{"compound": "adsorbed HBr on Al3Sc(111) (mixed Al/Sc termination, Br precoverage 8.6 nm⁻²)", "system": "1.16 nm² cell", "method": "rev-vdW-DF2", "Br-H bond length within the adsorbate [Å]": 1.44}